Computed values

crystal & symmetry & system & method & remark & result \\
\hline
amorphous MgSiO3 & - & reaction Si-O + NH3 → Si-NH2 + H-O of one molecule with one Si-O bond, at one 1.62 Å bond picked as typical, with the attacked Si bonded to 4 O, and the leaving O to 1 Si and 3 Mg at angles of 80°, 128° and 139° to the bond, at the transition state & r2SCAN+rVV10 & a learned potential made the glass; other bonds change too; the highest of 3 saddles & ν_imag (rest of the glass frozen) 140 cm-1; Si–O distance for the scissile bond (attacked to departing atom) 1.72 Å; Si···N separation of the attacked centre and the guest molecule's N 2.40 Å; N(molecule)–H(transferred) distance 2.38 Å; d(O_leaving–H_transferred) 1.03 Å \\
zirconium & #194 & Ni solute & RPBE on r2SCAN geometries & the same calculation in r2SCAN missed its lab check on differences between solutes & activation energy for vacancy-mediated diffusion at equilibrium, referenced to the most stable site 2.57 eV \\
clean TiSi2(001) with the C54 structure & - & reaction MoO2(acac)2 → MoO(acac)2* + O* (with further changes of bonds; MoO2(acac)2 = bis(acetylacetonato)dioxomolybdenum), 1.57 nm² cell, gas at 10 Pa & transition-state theory on r2SCAN+rVV10 & this method missed its lab check on sticking probabilities; a higher saddle may lie on the way; includes a rearrangement of the surface; other bonds change too; the slab has a lower form & log10 of the net rate per site in s⁻¹ at 150 °C, for this reaction in the absence of competing ones 4.2; log10 of the net rate per site in s⁻¹ at 250 °C, for this reaction in the absence of competing ones 4.1; log10 of the net rate per site in s⁻¹ at 350 °C, for this reaction in the absence of competing ones 4.1; log10 of the net rate per site in s⁻¹ at 450 °C, for this reaction in the absence of competing ones 4.0 \\
metallic rhodium & #225 & [11-2]-oriented open step edge on the (111) face, unreconstructed, one layer high, from the vicinal (132) surface with terraces 5.3 Å wide, for the Rh atom with 6 neighbours within 3.20 Å & PBEsol & - & displacement Δz from the ideal bulk site along the outward normal of the vicinal surface -0.16 Å; average relative bond-length change Δd/d_bulk -2.8 %; mean energy of the filled d states (E_F set to zero) -2.22 eV \\
free-standing Hf0.5Zr0.5O2 slab (parent phase: polar orthorhombic Pca21, orientation: (010), cation layers: 6) & - & polar axis c, Hf and Zr in alternate planes, with 1 H2O taken up on each face per 27 Å² cell & HSE06 on r2SCAN+rVV10 geometries & not checked against measurements; sensitive to the arrangement of H; the k-mesh can miss a band edge & ionisation energy (mean of both faces) 7.60 eV; mean electron affinity of the two faces 1.96 eV; computed bandgap energy (counting any surface states) 5.6 eV \\
gaseous GaMe(AsH3) & - & name: (arsine)(methyl)gallium & ωB97M-V//ωB97X-D3(BJ) & more diffuse functions might bind the anion more; the ion is at best metastable & contribution of gallium 4p atomic orbitals to the molecular orbital holding the excess electron in the relaxed anion 73 %; contribution of hydrogen 1s atomic orbitals to the molecular orbital holding the excess electron in the relaxed anion 13 %; contribution of arsenic 4p atomic orbitals to the molecular orbital holding the excess electron in the relaxed anion 8 %; fraction of the relaxed anion's excess-electron orbital outside the occupied free-atom shells 6 %; RMS radius of the excess-electron orbital in the relaxed anion 2.7 Å \\
gas-phase reaction SnMe3(OMe) → SnHMe3 + HCHO & - & - & transition-state theory on ωB97M(2)//PBE0-D3(BJ) & not checked against measurements & common logarithm of the unimolecular rate coefficient in the high-pressure limit (s⁻¹), 200 °C -11.9; common logarithm of the unimolecular rate coefficient in the high-pressure limit (s⁻¹), 300 °C -7.5; common logarithm of the unimolecular rate coefficient in the high-pressure limit (s⁻¹), 400 °C -4.5 \\
Si(001)-(2×1):Cl & - & reaction SiH4(g) + Cl* → SiH3* + HCl(g) (exchange with a surface group; the two bonds swap partners) at a surface Ge atom next to Ge, 2.36 nm² cell & r2SCAN+rVV10 & other bonds change too & ZPE contribution to the surface reaction barrier E_a, referenced to the adsorbed reactant -0.05 eV; ZPE correction to the transition state energy, referenced to the separated reactants -0.02 eV; ΔE_ZPE of the overall reaction, from separated reactants to separated products -0.01 eV \\
3C-silicon carbide & - & Hf_C, charge +2, Hf relaxed off the site, like an interstitial beside a vacancy & HSE06 (partly with r2SCAN force constants) + T-matrix & not checked against measurements; the defect's scattering is probably a little low; a weak resonance can come from the cell's size; from a small supercell, whose images affect the defect strongly & ν_res for phonon scattering 3.8 THz \\
O interstitial in amorphous In-Ga-Zn-O (In:Ga:Zn = 1:2:1) & - & at a site where it rests at charge 0 as a peroxide ion, with O bonded to Zn at 2.03 Å, In at 2.17 Å, and O bonded to In at 2.18 Å, In at 2.25 Å, In at 2.52 Å, Fermi level at the conduction band minimum, against ½O2 & HSE06 (relaxed in HSE06) & a learned potential made the glass; not checked against measurements, and a related check on crystals missed; one site in one model & E_f (q = 0) 0.68 eV; E_f (q = -1) -0.56 eV; E_f (q = -2) -2.23 eV \\
isolated slab with 6 metal-atom layers built from bulk P42/nmc ZrO2 in the (001) orientation & - & indexed on a 3.6 × 3.6 × 5.2 Å cell, with 4 H2O taken up on each face per 26 Å² cell & one-shot HSE06 on r2SCAN+rVV10 orbitals and geometries & not checked against measurements; it may have no barrier to the lower form; some molecules are loosely bound and turn easily; sensitive to the arrangement of H; only metastable & ionization energy shift with respect to the bare film (referenced to the bulk band edge, average of both faces) -0.59 eV \\
regular Si-Si bond near the nitrogen-incorporated SiO2/Si(001) interface & - & 1.1 Å into the Si from interface 2, at a site bonded to 1 O + 3 Si & TASK & one site in one model; shallow levels aren't counted & stable defect charge state q from VBM to CBM of Si 0.00 e \\